Calculated properties

| compound | system | theory | remark | quadrupole coupling C_Q of ⁶⁷Zn [MHz] |
|---|---|---|---|---|
| non-crystalline InGaZnO₄ formed by cooling at 270 kelvin per picosecond | Zn atom (bonded to 4 O; 3.58 Å from the defect) at an O vacancy (charge +2; the missing O was bonded to 2 In and 2 Zn; nearest metals In at 2.4 Å, Zn at 2.4 Å, In at 2.4 Å, Zn at 2.5 Å and Zn at 3.2 Å) | LAK on r2SCAN geometries | such values missed their lab check; a learned potential made the glass; the sign means little, as η is near 1 | -23.2 |